PBE0 gives a sheet of tolbachite (Cl2Cu) (No. 12) (1L nanosheet) an ionization energy of 8.37 eV.
DFT (PBE) predicts that TiPtSiGe (Pmn21) has a formation energy of -0.55 eV per atom.
LAK gives the point defect S_i^0 in O2SSc2 (No. 194) (30-atom supercell, elemental reference states) (remark: doubtful: it includes the strain energy of another functional's geometry) a formation energy of 4.97 eV.
vdW-DF-cx predicts that the point defect Va_Ge^0 in CGe2Si3 (No. 119) (30-atom supercell, elemental reference states) (remark: doubtful: it includes the strain energy of another functional's geometry) has a formation energy of -0.68 eV.
DFT (PBE) gives an ordered InP0.5Sb0.5(11-20) slab (No. 160) (film 4.4 angstroms in thickness) an ionization energy of 5.09 eV.
DFT (PBE) gives the (001) surface of rock-salt LiBr (Fm-3m) (16.5 Å film) a surface energy of 0.10 J/m².
DFT (PBEsol) gives a CrTe2Zn(11-20) slab (No. 166) (film 7.9 angstroms in thickness) (remark: not the ground state) a density of states within about 0.2 eV of the Fermi level of 0.431 states/eV per atom, a spin polarisation near the Fermi level of 42.12 % and a largest spin moment on one atom of 3.530 μB.
DFT (PBE) gives Al2CuNi (No. 8) a lattice constant a of 8.910 Å, a lattice constant b of 2.917 Å, a lattice constant c of 4.178 Å and a β of the conventional cell of 108.7 °.
DFT (PBE) gives a zinc blende GaSb(110) slab (No. 216) (film 10.8 angstroms in thickness) an electron affinity of 3.82 eV. In the lab, it shows an electron affinity of 4.06 eV (single crystal, (110) face, photoelectric threshold minus gap).
DFT (PBE) predicts that a (10-10) film of CNb2 (approx. thickness 8 Å, Ti instead of the outermost Nb) has a density of states within about 0.2 eV of the Fermi level of 0.879 states/eV per atom, a spin polarisation near the Fermi level of 26.91 % and a largest spin moment on one atom of 0.387 μB.
DFT (PBE) gives NbW3 (No. 225) an energy of mixing from Nb and W in the Im-3m structure of -70.45 meV/atom, a Poisson's ratio (Hill average) of 0.309, a longitudinal speed of sound in a polycrystal of 5.151 km/s, a transverse speed of sound in a polycrystal of 2.710 km/s and an elastic Debye temperature of 354.2 K.
DFT-LDA gives a sheet of ordered Sn0.5Ge0.5Se (No. 26) (3-layer slab) (remark: doubtful) an electron affinity of 4.59 eV.
DFT (PBE) predicts that alpha-Bi2Pd (remark: doubtful) has a density of states within about 0.2 eV of the Fermi level of 0.368 states/eV per atom.
DFT (PBE) gives ordered Cd0.8Zn0.2S0.6Se0.4 (No. 8) a hole mass (harmonic mean over directions) of 0.278 m_e.
DFT (PBE) predicts that the (001) surface of orthorhombic CuS (Cmcm) (13.7 Å film) has a surface energy of 0.56 J/m².
WC gives the (111) surface of fluorite-type PtSn2 (Fm-3m) (14.9 Å film) a density of states within about 0.2 eV of the Fermi level of 0.478 states/eV per atom.
r2SCAN+rVV10 predicts that ClY (No. 166) has a density of states within about 0.2 eV of the Fermi level of 1.804 states/eV per atom and a mean Fermi velocity of 0.922 10⁵ m/s.
DFT (PBEsol) predicts that the point defect Au_Pd in PdPtSi (No. 119) (1 out of 8) has a substitution energy of 1.39 eV.
SevenNet-l3i5 (machine-learned potential) gives CNbTi (No. 156) (remark: doubtful: the cell is unstable against strain in DFT) a shear modulus (Hill average) of 69.39 GPa, a Young's modulus (Hill average) of 177.0 GPa, an elastic constant C11 of 245.5 GPa, an elastic constant C12 of 62.08 GPa, an elastic constant C13 of 77.63 GPa and an elastic constant C33 of 257.9 GPa.
DFT-LDA predicts that the point defect Va_Pd^0 (site 1 of 2) in CuPd3 (No. 139) (Pd-rich environment, 32 atoms per supercell) (remark: doubtful: it includes the strain energy of another functional's geometry) has a formation energy of 1.86 eV.
DFT (PBEsol) gives rock salt NSc a formation energy of -2.12 eV per atom. When NSc (Fm-3m) is measured, the formation enthalpy is -75 kcal/mol (298 K).
DFT (PBEsol) predicts that the (100) surface of FeB-type TiSi (Pnma) (6.5 Å film) (remark: doubtful) has a density of states within about 0.2 eV of the Fermi level of 0.598 states/eV per atom.
DFT (PBE) gives the (010) surface of ZrGeSi (Fdd2) (11.4 Å film) a mean distance to the nearest neighbour of 2.639 Å, a distance between the film's outermost nuclei of 9.175 Å and a shortest distance between two atoms of 2.535 Å.
PET-OMat-S+D3(BJ) (machine-learned potential) gives a GeO4Zr(100) slab (No. 12) (film 16.9 angstroms in thickness) a surface energy of 0.75 J/m².